MgCd2PAs (space group P3m1) by PET-OMat-S (machine-learned potential) → polycrystalline shear modulus in the Voigt-Reuss-Hill approximation 13.69 GPa, E_VRH 37.89 GPa, elastic stiffness c11 83.91 GPa, elastic stiffness c12 52.21 GPa, elastic stiffness c13 33.68 GPa, elastic stiffness c33 83.77 GPa
W4FeCoB4 (space group C2/m) by DFT-LDA → DOS near E_F (about ±0.4 eV) 0.526 states/eV per atom